Computed values

With r2SCAN+U, we obtain for monoclinic BaH2O14Se4V2 (space group P21/c) a H–O nearest-neighbor distance of 1.00 Å, a V–O nearest-neighbor distance of 1.61 Å, a Se–O nearest-neighbor distance of 1.69 Å and a Ba–O nearest-neighbor distance of 2.82 Å.
Calculations on orthorhombic CrFe2Ni (space group Cmm2) with r2SCAN meta-GGA yield a Cr–Ni nearest-neighbor distance of 2.42 Å and a nearest-neighbour Fe–Fe distance of 2.44 Å.
With r2SCAN meta-GGA, we obtain for La2HfO5 (space group Pnma) a Hf–O nearest-neighbor distance of 1.93 Å and a La–O nearest-neighbor distance of 2.43 Å.
With r2SCAN meta-GGA, we obtain for YRh2Au (space group P4/mmm) a Rh–Au nearest-neighbor distance of 2.87 Å and an Y–Rh nearest-neighbor distance of 2.87 Å.